DFT results

Compound, Symmetry, Case, Functional, Remark, Result
BaTiO3(11-20) (R3m) grown on BaSrTi2O6(100) (I4mm) [perovskite (110)], -, -, r²SCAN+rVV10, -, interface dipole potential -0.05 eV
Fe3Zn, #10, -, r²SCAN + SOC, -, magnetocrystalline anisotropy constant 0.098 MJ/m³; E_MCA 0.0099 meV per magnetic atom; magnetocrystalline anisotropy field μ₀H_A 0.13 T; theoretical (BH)_max 182 kJ/m³
"CuAlSe2(101) (I-42d)/MgGeP2(101) (I-42d), coincidence cell 2", -, -, r²SCAN+rVV10 with dielectric-dependent hybrid r²SCAN band edges, this method missed its lab check, valence band discontinuity ΔEv (positive if higher in CuAlSe2) 0.02 eV
GaN channel with an a-Al0.9Mg0.1O1.45 dielectric, -, -, r2SCAN meta-GGA, a learned potential made the glass, density ρ of the insulating film 3.007 g/cm^3; optical permittivity of the dielectric 2.719
BeO4Zn3, #31, "Gd_Zn, Wyckoff site 2a, (x, y, z) = (0, 0.15, 0), atomic chemical potentials minimizing the defect formation energy", r²SCAN with HSE06 band edges, further charges may be stable, defect formation energy at mid-gap 0.20 eV
O6RuSbZn, #102, -, r²SCAN + SOC, -, Ru orbital magnetic moment (spin quantization axis along c) -0.012 Bohr magnetons; Ru orbital moment for magnetization along the a axis -0.015 Bohr magnetons
W(100)/single-layer GeSe, -, -, r²SCAN+rVV10, the sheet didn't stay whole, sheet-to-surface distance 1.375 Å
HgO2PbTl2, #11, -, r²SCAN+rVV10, -, Vzz(Hg) -4.90 ×10²¹ V/m²; asymmetry parameter of the electric field gradient at Hg 0.79; absolute value of eQV_zz/h at the mercury nucleus 45.9 MHz; highest pure quadrupole resonance frequency of mercury 25.2 MHz
YSi2(10-10) (P6/mmm) contact to PbCl2(100) (Pnma), -, -, r²SCAN+rVV10 with HSE06 band edges, this method failed a lab check: a barrier's change between two metals on one substrate, Schottky barrier to the conduction band 0.68 eV
CrNa2Se4V, #10, -, r²SCAN + SOC, -, orbital moment μL of Cr for spins parallel to [0.38 0 1] 0.004 Bohr magnetons; orbital moment μL of V for spins parallel to [0.38 0 1] -0.044 Bohr magnetons; orbital moment μL of Cr for b-axis magnetisation -0.001 Bohr magnetons
Li2Nb4O11, #15, electron carriers, HSE06 + SOC, -, (PF/τ)_max (900 K) 27 ×10¹⁰ W/(m K² s)
AlKO12P4, #12, for T = 600 K, r2SCAN meta-GGA, -, four-phonon share of heat-carrying phonon scattering in per cent 17; wave-like tunneling share of κL in percent 47
Bi3Sc4, #220, -, r2SCAN meta-GGA, -, stiffness constant D in the magnon dispersion E = Dq² 1160 meV Å²; exchange stiffness parameter 8.0 pJ/m
Pt4Rh4Ru, #139, -, r2SCAN meta-GGA, -, asymmetry parameter of the electric field gradient at Rh 0.17
Y3Mg3Cu2Au, P-62m, -, r2SCAN meta-GGA, -, absolute value of eQV_zz/h at the gold nucleus 85.7 MHz; highest pure quadrupole resonance frequency of gold 42.9 MHz
C10H12Cl4MnN2, #2, -, r²SCAN + SOC, -, orbital moment μL of Mn for spins parallel to [1 0.02 0.23] 0.005 Bohr magnetons; Mn orbital moment for magnetization along [3 0 −4] 0.005 Bohr magnetons
AuIn2Y3, #123, -, r2SCAN meta-GGA, -, Vzz(Au) 6.47 ×10²¹ V/m²; asymmetry parameter of the electric field gradient at Au 0.00; absolute value of eQV_zz/h at the gold nucleus 85.6 MHz; highest pure quadrupole resonance frequency of gold 42.8 MHz
SiC2N4(110) (Pn-3m) grown on GeSe(001) (Pnma), -, -, r²SCAN+rVV10, -, shortest interatomic distance across the interface 3.18 Å
BaPbO3, Imma, holes, HSE06 + SOC, -, thermopower S with 1e+18 carriers/cm³ at 600 K 258 μV/K; thermopower S with 1e+19 carriers/cm³ at 600 K 497 μV/K; thermopower S with 1e+20 carriers/cm³ at 600 K 312 μV/K; thermopower S with 1e+21 carriers/cm³ at 600 K 127 μV/K
AuSrTe3Y, #62, -, r²SCAN+rVV10, -, Vzz(Au) -7.24 ×10²¹ V/m²; asymmetry parameter of the electric field gradient at Au 0.25; absolute value of eQV_zz/h at the gold nucleus 95.8 MHz; highest pure quadrupole resonance frequency of gold 48.4 MHz
SSe2Zn3, #9, "Gd_Zn, Wyckoff site 4a, (x, y, z) = (0, 0.08, 0), atomic chemical potentials minimizing the defect formation energy", r²SCAN with HSE06 band edges, -, defect formation energy at mid-gap 1.28 eV
tetragonal scheelite LuNbO4, -, "Lu_Nb, at the chemical potential limit most favorable to the defect", r²SCAN with HSE06 band edges, -, defect formation energy at mid-gap 0.44 eV
AuMgY4Zn2, #166, -, r2SCAN meta-GGA, -, absolute value of eQV_zz/h at the gold nucleus 179 MHz; highest pure quadrupole resonance frequency of gold 89.4 MHz
AlPtTh, #189, -, r2SCAN meta-GGA, -, asymmetry parameter of the electric field gradient at Th 0.22